Computed values

Task: estimate the hybrid DFT (HSE06) result for Sr₂CaMgCl₈ [Cmmm, No. 65].
Answer: longest Cl bond length in the first coordination shell 2.916 angstrom

Task: estimate the DFT (LDA) result for Mn₂Pd₃Al [P4mm, No. 99] (spins ferromagnetic).
Answer: magnetic moment 1.3 μ_B/atom

Q: What does DFT (r2SCAN) give for CaTiCl₅ [C2/c, No. 15]?
A: The enthalpy of formation is -2.2 eV per atom.

Q: What does rev-vdW-DF2 give for ordered HgSe₀.₇₅S₀.₂₅ [P1̄, No. 2]?
A: The CBM effective mass is 0.28 m_0.

Q: What does DFT (r2SCAN) give for ScPt₂Pb [Cmcm, No. 63]?
A: The electronic DOS in a window of about ±0.2 eV centered on the Fermi energy is 0.451 states/eV per atom.

Q: What does PBEsol+U+D3(BJ) give for Ag₂CuF₄ [Cmce, No. 64] (-0.5% biaxial strain in the (001) plane)?
A: The computed band gap Eg is 0.7 eV.

Task: estimate the r²SCAN-L result for Hf₆CN₂ [P3̄1m, No. 162] (remark: doubtful: it includes the strain energy of another functional's geometry).
Answer: enthalpy of formation -1.2 eV per atom

Q: What does DFT (r2SCAN) give for CoAu₆In₂ [C2/m, No. 12]?
A: The enthalpy of formation is -0.1 eV per atom.

Task: estimate the BEEF-vdW result for Sc₄FePt [P4/mmm, No. 123].
Answer: electronic DOS in a window of about ±0.2 eV centered on the Fermi energy 1.019 states/eV per atom

Q: What does optPBE-vdW give for RuCu₃Al₃ [R3m, No. 160] (+2% uniaxial strain along [11-20], other dimensions held)?
A: The electronic DOS in a window of about ±0.2 eV centered on the Fermi energy is 0.535 states/eV per atom.

Task: estimate the r²SCAN+SOC result for AgInGa₅ [P4/mmm, No. 123] (+1.2% biaxial strain in the (110) plane) (remark: doubtful).
Answer: ΔE vs. the undeformed cell -1.148 meV atom⁻¹

In experiments on unstrained SiC (3C, F-43m), the smallest direct gap is 6.0 eV (298 K).
Q: What does DD-r²SCANH give for 4H-SiC [P6₃mc, No. 186] (+1.5% shear strain between [1-100] and [11-20])?
A: The computed direct band gap is 4.626 eV.